Calculated properties

According to r2SCAN, Lu4O in Pm-3m has a V/N of 22.1 A^3/atom.
According to PBEsol, rhombohedral ordered Mg0.5Hg0.5S in R-3m (remark: without LO-TO splitting) has a highest Γ-point phonon frequency of 382 cm⁻¹.
According to rVV10, trigonal WMo2S5Te in P3m1 has a unit cell dimension a of 3.277 Å, a lattice parameter c of 19.01 Å, a D_calc of 6.232 g/cm³ and a mean nearest-neighbour (NN) spacing of 2.478 Å.
According to vdW-DF3-opt1, tetragonal Y2FeZnC in P4/mmm has a V/N of 17.4 A^3/atom.
At the HSE06 level, tetragonal MgIn2Te4 in P-42m shows a D_calc of 5.041 g/cm³, a mean nearest-neighbour (NN) spacing of 2.808 Å, a unit cell dimension a of 6.276 Å, a lattice parameter c of 6.392 Å and a ⟨d_NN⟩ (Te site, 3-fold coordination) of 2.811 Å. Experiment gives MgIn2Te4 (β-Cu2HgI4 type, I-42m) a density of 5.39 g/cm³.
At the HSE06 level, cubic ordered Mo0.75W0.25 in Pm-3n shows a formation energy per atom of 0.13 eV per atom.
According to AM05, monoclinic Ag2Ga2S3Te in C2 (+0.75% (010) biaxial strain) has a total energy per atom referenced to zero strain of 0.465 meV atom⁻¹ and an avg. in-plane stress (+ = tension) of 0.478 GPa.
At the PBEsol+SOC level, rhombohedral Cu2NiO2 in R-3m shows a D(E) averaged from about 0.2 eV below to about 0.2 eV above E_F of 0.463 states/eV per atom, a largest atomic spin magnetic moment of 0.827 μ_B and a magnitude of the largest atomic orbital magnetic moment of 0.059 μ_B.